LDA run on Ni at the Σ5 (001) twist grain boundary in fcc Rh, substituting for Rh, 2.77 solute atoms per nm² (remark: the functionals differ on the solute's moment) finished: μ(Ni solute) = 0.00 μB